Calculated properties

Q: What does LAK on r2SCAN geometries give for an O atom (bonded to 1 In and 3 Zn at 1.97 to 2.22 Å) in low-density amorphous InGaZnO4 (5.24 g/cm³) (defect-free, quenched sample 8) (remark: such values missed their lab check; a learned potential made the glass)?
A: The quadrupole coupling C_Q of ¹⁷O is -1.78 MHz.

Q: What does harmonic transition-state theory on RPBE//rev-vdW-DF2 give for SiI2CH2CHCH2(ads) → SiICH2CHCH2(ads) + I(ads) on NiSi(111) with mixed Ni/Si termination?
A: The log10 of the forward rate constant in s⁻¹ (200 °C) is 11.7, the log10 of the forward rate constant in s⁻¹ (300 °C) is 11.9 and the log10 of the forward rate constant in s⁻¹ (400 °C) is 12.0.